First-principles data

Formula  Space group  Functional  Mean density of states in a window of roughly ±0.2 eV centred on E<sub>F</sub> [states/eV per atom]  Fermi velocity averaged over the Fermi surface [10⁵ m/s]  Arithmetic mean of the Voigt and Reuss shear moduli [GPa]  Modulus of elasticity (Hill average) [GPa]  Elastic stiffness constant C<sub>11</sub> [GPa]  Elastic stiffness constant C<sub>12</sub> [GPa]
Sc<sub>2</sub>ZnGa  P4/mmm  SG4  0.668  3.490  48.84  123.0  175.6  9.29